FeRuSe2Te2 in P2/m, #10 ((100)-plane biaxial strain: +1%) was studied in PBE (remark: doubtful), where its volume equals 20.4 Å3/atom.

Within PET-OMat-S (machine-learned potential), NiAs-type MoN in P63/mmc (+4.5% uniaxial strain along [11-20], other dimensions held) is found to have a strain energy E$_{s}$ of 29.43 meV per atom and a uniaxial normal stress (compression negative) of 19.64 GPa.

Within HSE06@PBE, Al$_{2}$PAs in R3m, #160 (under uniaxial strain of +3% in the [0001] direction, other dimensions fixed) is found to have a calculated band gap E$_{g}$ of 1.98 eV.

W$_{2}$Mo$_{2}$Ge$_{3}$Si$_{5}$ in Amm2, #38 was studied in MACE-MPA-0 (machine-learned potential) (remark: without LO-TO splitting), where its highest optical phonon frequency at Γ equals 380 cm-1.

In$_{2}$GaSb$_{3}$ in Imm2, #44 was studied in LDA, where its volume equals 31.7 Å3/atom.

Within PBE+SOC, GaInN$_{2}$ in P4/mmm, #123 (remark: doubtful: the average over energy may be far from the value at the Fermi level itself, and can even change the other way) is found to have a density of states within about 0.2 eV of the Fermi energy of 0.122 states/eV per atom.

Mg$_{3}$PdAu$_{8}$ in P-4m2, #115 (using the Mg$_{3}$PdCu$_{8}$ cell parameters) was studied in revPBE, where its calculated band gap E$_{g}$ equals 0.00 eV.

BeLa3PS4 in P-43m (-2% biaxial strain in the (001) plane) was studied in PET-OMAD-S (machine-learned potential), where its strain energy E$_{s}$ equals 5.375 meV per atom and its average in-plane normal stress (+ tensile, − compressive) equals -1.777 GPa.

MgMn6Sn6 in P6/mmm (-0.5% biaxial strain in the (0001) plane) was studied in MACE-MPA-0 (machine-learned potential), where its strain energy E$_{s}$ equals 0.464 meV per atom and its average in-plane normal stress (+ tensile, − compressive) equals -0.834 GPa.

Li2BiNbO6 in R-3 was studied in PBEsol, where its volume equals 11.4 Å3/atom.

Within PBEsol, ScRuAl$_{2}$O$_{6}$ in R3, #146 is found to have a volume of 9.8 Å3/atom.

Within LDA+U, ZnSnO2 in P4mm (remark: doubtful) is found to have a hole effective mass m$_{h}$* harmonically averaged over directions of 1.454 m_e.

Within GW (G0W0 from PBEsol), β-NaS (+3% biaxial (0001) strain at constant perpendicular cell length) is found to have a calculated band gap E$_{g}$ of 2.90 eV.

Zr$_{6}$Mn$_{6}$CuZn$_{16}$ in Fm-3m, #225 was studied in PBE, where its highest spin magnetic moment among all atomic sites equals 3.100 Bohr magnetons.

Within SevenNet-0 (machine-learned potential), Zr$_{2}$VRu$_{3}$Si$_{3}$ in Amm2, #38 is found to have a volume of 15.3 Å3/atom.

Within RPBE, a 2D form of SbVSe$_{4}$ is found to have a total magnetic moment per atom of 0.17 Bohr magnetons per atom.

Gd$_{3}$TaO$_{7}$ in C222$_{1}$, #20 was studied in PBE+U, where its formation enthalpy equals -3.79 eV/atom.

NbZrSi2O8 in I-4m2 was studied in rSCAN (remark: doubtful: it includes the strain energy of another functional's geometry), where its formation enthalpy equals -3.06 eV/atom.

Within PBEsol, HfTa$_{2}$Nb$_{2}$C$_{5}$ in Cm, #8 is found to have a shortest center-to-vertex distance in the Nb coordination polyhedron of 2.221 Å and a longest Nb–neighbour distance in the first coordination sphere of 2.259 Å.

Within MACE-MPA-0 (machine-learned potential), CTiO4 in Cmmm is found to have a formation enthalpy of -1.11 eV/atom.

Within PBE, SnSi$_{3}$ in C2/m, #12 (using the GeSi$_{3}$ cell parameters) is found to have a density of states within about 0.2 eV of the Fermi energy of 0.174 states/eV per atom.

Within PET-MAD-S 1.6 (machine-learned potential), HfTiNi$_{2}$Sn$_{2}$ in Pmn2$_{1}$, #31 ((100) biaxial strain, ε = +4.5%) is found to have a wavenumber of the lowest-lying optical phonon at the Brillouin zone centre (negative if imaginary) of 70.44 cm-1.

Within PBEsol, NaIF$_{2}$ in R-3m, #166 (remark: doubtful) is found to have a hole effective mass m$_{h}$* harmonically averaged over directions of 3.133 m_e.

Within PBE, Cd$_{2}$WMoO$_{8}$ in P2, #3 (+2.4% strain applied along the [001] axis) (remark: doubtful) is found to have a hole effective mass m$_{h}$* harmonically averaged over directions of 1.901 m_e.

ScGe$_{2}$GaTe$_{5}$ in P3m1, #156 was studied in rVV10, where its density of states within about 0.2 eV of the Fermi energy equals 0.422 states/eV per atom.

SnGeSi$_{4}$N$_{8}$ in Pm, #6 was studied in GFN1-xTB (tight binding), where its bulk modulus B$_{0}$ equals 147 GPa.

Ta3PtSi4 in Pm was studied in LDA (remark: doubtful: it includes the strain energy of another functional's geometry), where its formation enthalpy equals -0.36 eV/atom.

MgCdZnSe$_{3}$ in P3m1, #156 was studied in MACE-MPA-0 (machine-learned potential), where its G$_{H}$ equals 26.83 GPa, its polycrystalline Young's modulus (Hill) equals 70.58 GPa, its C$_{11}$ equals 96.85 GPa, its C$_{12}$ equals 52.11 GPa, its C$_{13}$ equals 41.72 GPa and its C$_{33}$ equals 108.3 GPa.

Within MACE-MPA-0+D3(BJ) (machine-learned potential), Mo$_{2}$Se$_{3}$Te in P3m1, #156 (-0.5% strain applied along the [11-20] axis) is found to have a volume of 21.3 Å3/atom.

Within optB88-vdW, InNbP$_{2}$I$_{2}$ in P2/m, #10 (under 4.5 GPa pressure) is found to have a density of states within about 0.2 eV of the Fermi energy of 0.485 states/eV per atom.

Within revPBE, corundum-type Ti2O3 in R-3c (remark: doubtful) is found to have a density of states within about 0.2 eV of the Fermi energy of 0.412 states/eV per atom.

Within LDA, MgZnF4 in Cmmm is found to have a cell parameter a of 6.482 Å, a b of 6.512 Å, a unit-cell parameter c of 3.054 Å, a density of 4.268 g/cm³, an average nearest-neighbor distance ⟨d$_{NN}$⟩ of 1.965 Å and a shortest center-to-vertex distance in the Mg coordination polyhedron of 1.950 Å.